DFT results

[r²SCAN] vasilite (Pd16S7), (100) face, outermost layer half a plane of Pd, subsurface 2 Pd and 2 S: vacuum work function = 4.74 eV
[HSE06] Y4Zr3O12 in P-1, (031) surface, ending in ZrO2 over Y4ZrO8, from the bulk band edges: VBM depth below vacuum = 6.45 eV
[r2SCAN+rVV10 with HSE06 band edges] triclinic CsSbH2Cl8 in No. 2, Cs vacancy (remark: further charges may be stable): number of unpaired electrons per defect of charge 0 = 1, number of unpaired electrons per defect of charge -1 = 0.00
[r2SCAN+rVV10 with HSE06 band edges] orthorhombic CdHoCsTe3 in No. 63, Ba replacing Cs, in the growth that favours it most: defect formation energy at the valence band maximum (q = +1) = -0.42 eV, defect formation energy at the valence band maximum (q = 0) = 1.64 eV, defect formation energy at the valence band maximum (q = -1) = 3.38 eV
[r²SCAN] tetragonal Hf2ON2 in No. 139, (100) face, outermost layer Hf2ON2, subsurface Hf2ON2, from the bulk band edges: conduction band minimum below the vacuum level = 2.69 eV
[r²SCAN] Sc0.5Nb0.5B2 in No. 191, randomly mixed alloy: mean nearest-neighbour Nb–B distance = 2.47 Å, mean nearest-neighbour Sc–B distance = 2.47 Å
[r²SCAN] hexagonal Al3NiCa2 in No. 194, (10-10) face, outermost layer Ca2Al, subsurface 2 Al: outward relaxation of surface Al atoms relative to the slab center = 0.01 Å, outward relaxation of surface Ca atoms relative to the slab center = 0.11 Å
[r2SCAN+rVV10 with HSE06 band edges] orthorhombic SnZrS3 in No. 62, Nb replacing Zr: number of unpaired electrons per defect of charge +1 = 0.00, number of unpaired electrons per defect of charge 0 = 1, number of unpaired electrons per defect of charge -1 = 2, number of unpaired electrons per defect of charge -2 = 3
[r²SCAN] rhombohedral Sn4P3 in No. 166: Fermi-level density of states g(EF) in the presence of SOC = 0.24 per eV per atom
[r²SCAN] Sr1.3Ca0.7CuO3 in Immm, random alloy: average sphere-integrated spin moment magnitude per Cu atom = 0.46 μ_B
[r2SCAN with HSE06 band edges] double perovskite ScSr2SbO6 in No. 14, Sb-on-Sc antisite defect (remark: further charges may be stable): emission linewidth at room temperature for hole capture by the 0 charge state = 0.67 eV
[r2SCAN+rVV10] orthorhombic IrNbS4 in No. 31, (001) face, outermost layer 2 S, subsurface 2 S and Nb2Ir2 and, on the other side, outermost layer S, subsurface S, S, S and Nb2Ir2: mean E_surf = 0.19 J/m^2, E_cleav = 23.7 meV/Å^2, average of the principal surface stresses (mean of both faces, tension positive) = 0.1 N/m
[HSE06] monoclinic HfO2 in No. 14, C replacing O next to a F interstitial (remark: C_O–F_i(+5) can rearrange into a lower defect; C_O–F_i(+5) may not be converged; C_O–F_i can rearrange into a lower defect; the host may rearrange around C_O(+6); C_O(+6) may not be converged; F_i can rearrange into a lower defect): pair binding energy (energy released on pairing) for C_O[6+] + F_i[1−] → (C_O-F_i)[5+] = 1.51 eV
[r²SCAN] rhombohedral UOF4 in No. 160, (11-20) face, outermost layer 2 F, subsurface F and, on the other side, outermost layer F, subsurface UOF2: mean E_surf = 0.17 J/m^2, E − E_VBM of occupied surface states = 0.70 eV, average of the principal surface stresses (mean of both faces, tension positive) = 0.0 N/m
[r2SCAN with HSE06 band edges] dolomite-type MgSnB2O6, Be replacing B: number of unpaired electrons per defect of charge +2 = 1, number of unpaired electrons per defect of charge +1 = 0.00, number of unpaired electrons per defect of charge 0 = 1, number of unpaired electrons per defect of charge -1 = 0.00
[HSE06] wurtzite ZnO in No. 186, F replacing O next to Sn replacing Zn: transition level ε(3+/1+) measured from the VBM = 1.43 eV, transition level ε(3+/1+) measured down from the CBM = 1.11 eV
[r2SCAN with HSE06 band edges] monoclinic AlGa3N4 in No. 8, Mg replacing Al, in the growth that favours it most (remark: further charges may be stable): formation energy (EF = Eg/2) = 0.74 eV
[HSE06] monoclinic Tl4S3 in No. 14, (110) face, outermost layer 3 Tl, subsurface TlS2, from the bulk band edges: conduction band minimum below the vacuum level = 3.40 eV
[HSE06] monoclinic CuBSeS in No. 9, (221) face, outermost layer CuS, subsurface CuB2SeS, from the bulk band edges: conduction band minimum below the vacuum level = 3.28 eV
[r2SCAN+rVV10 with HSE06 band edges] rhombohedral SnS2 in No. 166, Sb replacing Sn, site 3a at 0 0 0: number of unpaired electrons per defect of charge +1 = 0.00, number of unpaired electrons per defect of charge 0 = 1, number of unpaired electrons per defect of charge -1 = 0.00
[HSE06] HfZrO4 in Pc, vacancy of Hf next to interstitial H, an ordered alloy (remark: v_Hf–H_i(-5) may not be converged): net spin moment at charge -5 = 0 μ_B
[r2SCAN with HSE06 band edges] brookite TiO2 in No. 61, Ti self-interstitial (remark: further charges may be stable): transition level ε(4+/3+) measured from the VBM = 3.19 eV, transition level ε(4+/3+) measured down from the CBM = 0.68 eV, transition level ε(3+/2+) measured from the VBM = 3.29 eV, transition level ε(3+/2+) measured down from the CBM = 0.58 eV
[HSE06] 4H-SiC in No. 186, As replacing Si next to Cl replacing C (remark: As_Si–Cl_C(+4) may not be converged): pair binding energy (energy released on pairing) for Fermi energy at the valence band edge = -2.07 eV
[r2SCAN with HSE06 band edges] rhombohedral MgBa2B6O12 in No. 148, La replacing Ba: zero-phonon line for hole capture in charge state -1 = 4.98 eV, relaxation energy E_rel (hole capture, initial charge -1) = 2.24 eV, average phonon energy ⟨ħω⟩ for hole trapping at a defect of charge -1 = 92 meV, classical nonradiative hole-trapping barrier (defect charge -1 before capture) = 0.84 eV, emission maximum assuming radiative hole capture by a center of charge -1 = 2.74 eV, emission linewidth at room temperature for hole capture by the -1 charge state = 1.10 eV